| Compound | System | Theory | Remark | Core-level Mo 3d5/2 binding energy (from the Fermi level, calibrated to one measured line) [eV] | Core-level Mo 3d5/2 binding-energy shift (relative to the substrate's own line) [eV] | Initial-state part of the Mo 3d5/2 shift (relative to the substrate's own line) [eV] | Final-state (screening) part of the Mo 3d5/2 shift (relative to the substrate's own line) [eV] |
|---|---|---|---|---|---|---|---|
| uncovered (110) face of molybdenum | surface Mo atom (bonded to 10 Mo, and to O of the adsorbate; 0.2 Å above the adsorbate-free surface's top heavy atom; one of 2 alike) beside intact adsorbed Mo(CO)6, coverage 0.89 per nm² | r2SCAN ΔSCF on r2SCAN+rVV10 geometries | its lab check passed, but had no case like this; partly dissociated, with a bond stretched by over 18% | 227.81 | -0.09 | 0.07 | -0.16 |